First-principles data

| crystal | space group | functional | calculated smallest direct gap [eV] |
|---|---|---|---|
| Al3P2Bi | P-4m2 | r2SCAN+D4 | 0.485 |